Task: estimate the HSE06 result for the (001) facet of Ag2In2Te3S (C2, #5) (Te-terminated, with In beneath, from the bulk band edges).
Answer: VBM depth below vacuum 5.66 eV